DFT results

With hybrid DFT (HSE06), we obtain for polar orthorhombic (Pca21) HfO2 with Lu on 6.25% of the cation sites and compensating vacancies on 1.56% of the O sites (stress-free, one quasi-random Hf30Lu2O63 cell, single domain, axis 1 the long one and 3 along the polarization as counted from fluorite) (remark: not checked against measurements) a stiffness tensor element c$_{44}$ of 92 GPa, a stiffness tensor element c$_{55}$ of 81 GPa and a stiffness tensor element c$_{66}$ of 121 GPa.
With transition-state theory on r2SCAN+rVV10, we obtain for MoCl5 adsorbed on a full inhibitor layer of HCOOH (bound by HCOOH + OH* → CHO2* + H2O; 4.5 per nm²) on amorphous Al$_2$O$_3$ film surface with an areal OH density of 7.2/nm² (lateral cell area 1.11 nm², under 10 Pa of gas) (remark: not checked against measurements; one patch of a glass that a learned potential made; the slab has a lower form; with estimated vibrations) a log10(equilibrium coverage) of the molecularly adsorbed species at 400 °C, as a fraction of sites and with reactions neglected of -4.5.
Calculations on H$_3$PO$_4$-assisted hydrolysis of the Si–N bond in the SiCN cluster model Si(NH$_2$)$_3$-NHCH$_3$ in aqueous solution (3 additional explicit water molecules, 1 M etchant, associative mechanism) with ωB97M-V/SMD//B3LYP-D4 (remark: this method missed its lab check; probably overstates the barrier, as another protonated group would leave first; another path, with a much lower barrier, may be taken instead; ωB97M-V's Si-N barriers are far below those from measured etch rates) yield a Gibbs free energy barrier at 25 °C (largest rise from the reactants or any preceding minimum) of 43.9 kJ/mol and a decadic logarithm of the Eyring–Polanyi rate per bond in s⁻¹ at 25 °C with etchant at 1 mol dm⁻³ of 5.1.
With DFT (r2SCAN), we obtain for an O atom (bonded to 1 In, 1 Ga and 1 Zn; 2.92 Å from the defect) at an O vacancy holding one H (charge +1; as H on metal; the missing O was bonded to 1 In and 3 Zn; nearest metals Zn at 2.0 Å, Zn at 2.1 Å, Zn at 2.4 Å, In at 2.5 Å and In at 3.0 Å) in amorphous In-Ga-Zn oxide (In:Ga:Zn = 3:1:1) (remark: such values missed their lab check; a learned potential made the glass) a ¹⁷O NMR quadrupolar coupling parameter C_Q of 4.61 MHz and a quadrupole asymmetry parameter η of 0.42.
With PBEsol on r2SCAN geometries, we obtain for amorphous Ni$_{60}$Nb$_{40}$ with one added W atom (atom relaxed after insertion at the largest voids, unweighted mean over sites) (remark: not checked against measurements; a learned potential made the glass; other atoms move most in some hops) a saddle-point energy of the lowest-barrier hop relative to bulk W of 2.63 eV.
Calculations on the reaction cyclo[CCCH2CCHCHCHCH]* → cyclo[CCCH2CCCHCHCH]* + H* on Al/Ir-terminated IrAl(110) with optB88-vdW//rev-vdW-DF2 (remark: the same calculation in rev-vdW-DF2 missed its lab check) yield an activation energy from the adsorbed reactant of 0.91 eV.
Calculations on an isolated Be⁰–F⁰ atom pair (lowest electronic state found, classical scattering, repulsive part of the potential, F projectile on a stationary Be target, lab-frame energy) with scalar-relativistic r2SCAN (remark: not checked against measurements) yield a nuclear stopping cross-section S$_n$(E) at E = 311 eV of 156 eV Å², a nuclear stopping cross-section S$_n$(E) at E = 932 eV of 214 eV Å², a nuclear stopping cross-section S$_n$(E) at E = 3108 eV of 240 eV Å² and a nuclear stopping cross-section S$_n$(E) at E = 9324 eV of 227 eV Å².
With PBE0-D3(BJ), we obtain for gaseous AsCl2(NHtBu) a total dipole moment of 3.54 D, a HOMO eigenvalue of -7.52 eV, a calculated HOMO–LUMO gap of 6.27 eV, a vibrational zero-point energy of 370.8 kJ/mol, a S⦵(298 K) of 441 J/(mol K) and a harmonic IR peak position of the most intense band of 1256 1/cm.